According to DFT (r2SCAN), a Zn interstitial defect in Hf₂CN in R-3m (remark: with one N atom pushed out of its site, with the framework broken) has a binding energy of a single interstitial Zn atom of -7.99 eV.